Task: estimate the PET-OMat-S (machine-learned potential) result for tetragonal BeNaAgSiSe4 (I-4).
Answer: E_form -0.6 eV/atom